monolayer SnS2 in contact with AuAl2 (111) by r²SCAN+rVV10 (remark: the sheet didn't stay whole) -> vacuum-level shift ΔE_vac upon sheet adsorption 0.853 eV
lanthanum gold germanide La5Au2Ge2 [No. 64] by DFT-r2SCAN -> V_zz(Au) -4.41 ×10²¹ V/m², asymmetry parameter of the electric field gradient at Au 0.09, Au quadrupolar coupling constant C_Q (absolute value) 58.4 MHz, max. NQR freq. (Au) 29.2 MHz
LaGaO3 (110)/trigonal GeO2 (10-10) by r²SCAN+rVV10 -> work of separation W_sep 1.78 J m⁻², dipole-induced potential shift at the interface -1.93 eV
barium phosphide Ba3P4 [No. 43] by r²SCAN with spin–orbit coupling (remark: The undoped crystal's own electrons and holes change the coefficient by 10 μV/K or more up to 10¹⁸ per cm³ at 600 K and up to 10¹⁹ at 900 K, and the second set's often at heavier doping and lower temperature too. Those values, of which some even have their sign reversed, hang on the gap, and on giving electrons and holes the same relaxation time. r2SCAN usually makes a gap too narrow. HSE06 gives these bands a gap of 1.09 eV) -> 300 K thermoelectric power (TEP) without doping -108 μV K⁻¹